First-principles data

triclinic C12H16N2O4 (No. 2)
functional: r²SCAN+rVV10
number of electrons in occupied 2p states per C atom: 2.7
DOS-weighted average of E − E_VBM over occupied C 2p states: -5.56 eV
number of electrons in occupied 1s states per H atom: 0.7
DOS-weighted average of E − E_VBM over occupied H 1s states: -5.78 eV
number of electrons in occupied 2p states per O atom: 4.3
DOS-weighted average of E − E_VBM over occupied O 2p states: -4.42 eV

trigonal RbInGa2Br8 (No. 147)
functional: r²SCAN+rVV10
number of electrons in occupied 4p states per Rb atom: 6.0
DOS-weighted average of E − E_VBM over occupied Rb 4p states: -10.27 eV
number of electrons in occupied 5s states per In atom: 2.0
DOS-weighted average of E − E_VBM over occupied In 5s states: -2.06 eV
number of electrons in occupied 5p states per In atom: 0.8
number of electrons in occupied 4s states per Ga atom: 1.0

orthorhombic Sc3Fe (No. 63)
functional: r2SCAN
number of electrons in occupied 3d states per Sc atom: 1.9
occupied Sc 3d band center relative to the Fermi level: -1.24 eV
number of electrons in occupied 3d states per Fe atom: 6.9
occupied Fe 3d band center relative to the Fermi level: -1.95 eV

monoclinic LaCdB5O10 (No. 14)
functional: r2SCAN
number of electrons in occupied 2p states per B atom: 1.1
DOS-weighted average of E − E_VBM over occupied B 2p states: -5.19 eV
number of electrons in occupied 2p states per O atom: 4.9
DOS-weighted average of E − E_VBM over occupied O 2p states: -2.99 eV

orthorhombic SrLaRu2O6 (No. 31)
functional: r2SCAN
number of electrons in occupied 2p states per O atom: 4.9
occupied O 2p band center relative to the Fermi level: -4.67 eV

monoclinic CuAlTeS (No. 9)
functional: r2SCAN
number of electrons in occupied 3d states per Cu atom: 9.8
DOS-weighted average of E − E_VBM over occupied Cu 3d states: -1.87 eV
number of electrons in occupied 3p states per Al atom: 1.7
number of electrons in occupied 5s states per Te atom: 1.7
DOS-weighted average of E − E_VBM over occupied Te 5s states: -11.66 eV
number of electrons in occupied 5p states per Te atom: 4.6

hexagonal Fe4Pd5 (No. 193)
functional: r2SCAN
number of electrons in occupied 3d states per Fe atom: 6.5
occupied Fe 3d band center relative to the Fermi level: -3.43 eV
number of electrons in occupied 4d states per Pd atom: 9.4
occupied Pd 4d band center relative to the Fermi level: -3.40 eV

tetragonal Nb2Ni9Ga (No. 123)
functional: r2SCAN
number of electrons in occupied 4d states per Nb atom: 4.4
occupied Nb 4d band center relative to the Fermi level: -4.00 eV
number of electrons in occupied 3d states per Ni atom: 8.8
occupied Ni 3d band center relative to the Fermi level: -2.65 eV
number of electrons in occupied 4s states per Ga atom: 1.3
occupied Ga 4s band center relative to the Fermi level: -7.89 eV

monoclinic MnFeTe4 (No. 10)
functional: r²SCAN+rVV10
number of electrons in occupied 5p states per Te atom: 4.4
occupied Te 5p band center relative to the Fermi level: -3.08 eV

Y4Pd12Si (Im-3m)
functional: r2SCAN
number of electrons in occupied 4d states per Y atom: 1.9
occupied Y 4d band center relative to the Fermi level: -3.38 eV
number of electrons in occupied 4d states per Pd atom: 9.3
occupied Pd 4d band center relative to the Fermi level: -3.50 eV
number of electrons in occupied 3p states per Si atom: 2.8
occupied Si 3p band center relative to the Fermi level: -4.67 eV

tetragonal GeVO4 (No. 82)
functional: r²SCAN+U
number of electrons in occupied 2p states per O atom: 4.9
DOS-weighted average of E − E_VBM over occupied O 2p states: -4.51 eV

orthorhombic Y3RhPt2Zn2In (No. 38)
functional: r2SCAN
number of electrons in occupied 4d states per Y atom: 2.1
occupied Y 4d band center relative to the Fermi level: -2.70 eV
number of electrons in occupied 4d states per Rh atom: 8.6
occupied Rh 4d band center relative to the Fermi level: -2.29 eV
number of electrons in occupied 5d states per Pt atom: 9.1
occupied Pt 5d band center relative to the Fermi level: -3.55 eV

C14H10Br2Cu2N4 (C2/c)
functional: r²SCAN+rVV10
number of electrons in occupied 1s states per H atom: 0.6
DOS-weighted average of E − E_VBM over occupied H 1s states: -7.20 eV
number of electrons in occupied 4p states per Br atom: 5.6
DOS-weighted average of E − E_VBM over occupied Br 4p states: -3.22 eV

monoclinic La6GeSi2Br3 (No. 12)
functional: r²SCAN+rVV10
number of electrons in occupied 4p states per Ge atom: 3.0
occupied Ge 4p band center relative to the Fermi level: -1.53 eV
number of electrons in occupied 3p states per Si atom: 3.0
occupied Si 3p band center relative to the Fermi level: -1.53 eV
number of electrons in occupied 4p states per Br atom: 5.2
occupied Br 4p band center relative to the Fermi level: -6.14 eV

rhombohedral copper chromium diselenide (No. 160)
functional: r2SCAN
number of electrons in occupied 3d states per Cu atom: 9.8
DOS-weighted average of E − E_VBM over occupied Cu 3d states: -2.33 eV
number of electrons in occupied 3d states per Cr atom: 4.8
DOS-weighted average of E − E_VBM over occupied Cr 3d states: -2.72 eV
number of electrons in occupied 4p states per Se atom: 4.7
DOS-weighted average of E − E_VBM over occupied Se 4p states: -3.87 eV

SrAl (Pmmn)
functional: r2SCAN
number of electrons in occupied 3p states per Al atom: 2.8
occupied Al 3p band center relative to the Fermi level: -2.01 eV

double perovskite barium erbium niobate
functional: r2SCAN
number of electrons in occupied 2p states per O atom: 5.1
DOS-weighted average of E − E_VBM over occupied O 2p states: -1.68 eV

triclinic CuMn2(AsO4)2 (No. 2)
functional: r²SCAN+U
number of electrons in occupied 3d states per Cu atom: 9.2
DOS-weighted average of E − E_VBM over occupied Cu 3d states: -4.21 eV
number of electrons in occupied 3d states per Mn atom: 5.1
DOS-weighted average of E − E_VBM over occupied Mn 3d states: -2.24 eV
number of electrons in occupied 4s states per As atom: 0.5
DOS-weighted average of E − E_VBM over occupied As 4s states: -9.77 eV

monoclinic YNi3Zn9 (No. 12)
functional: r2SCAN
number of electrons in occupied 4d states per Y atom: 2.8
occupied Y 4d band center relative to the Fermi level: -2.46 eV
number of electrons in occupied 3d states per Ni atom: 9.0
occupied Ni 3d band center relative to the Fermi level: -1.83 eV
number of electrons in occupied 3d states per Zn atom: 10
occupied Zn 3d band center relative to the Fermi level: -7.53 eV

monoclinic Ba3La2(CO3)5F2 (No. 12)
functional: r2SCAN
number of electrons in occupied 2p states per C atom: 1.4
DOS-weighted average of E − E_VBM over occupied C 2p states: -6.16 eV
number of electrons in occupied 2p states per O atom: 4.8
DOS-weighted average of E − E_VBM over occupied O 2p states: -3.35 eV
number of electrons in occupied 2p states per F atom: 5.7
DOS-weighted average of E − E_VBM over occupied F 2p states: -3.15 eV

Cs2Ru2OF10 (P2/c)
functional: r2SCAN
number of electrons in occupied 5p states per Cs atom: 6.0
DOS-weighted average of E − E_VBM over occupied Cs 5p states: -5.08 eV
number of electrons in occupied 4d states per Ru atom: 5.3
DOS-weighted average of E − E_VBM over occupied Ru 4d states: -4.10 eV
number of electrons in occupied 2p states per O atom: 4.7
DOS-weighted average of E − E_VBM over occupied O 2p states: -3.31 eV

orthorhombic Sc3Pt4Ge4 (No. 71)
functional: r2SCAN
number of electrons in occupied 4p states per Ge atom: 3.1
occupied Ge 4p band center relative to the Fermi level: -4.02 eV

triclinic C16H32CoN6O14 (No. 2)
functional: r²SCAN+rVV10
number of electrons in occupied 2p states per C atom: 2.6
DOS-weighted average of E − E_VBM over occupied C 2p states: -5.88 eV
number of electrons in occupied 2p states per O atom: 4.9
DOS-weighted average of E − E_VBM over occupied O 2p states: -5.04 eV

monoclinic ZnGaVO4 (No. 12)
functional: r²SCAN+U
number of electrons in occupied 3d states per V atom: 3.1
DOS-weighted average of E − E_VBM over occupied V 3d states: -2.09 eV
number of electrons in occupied 2p states per O atom: 5.1
DOS-weighted average of E − E_VBM over occupied O 2p states: -4.20 eV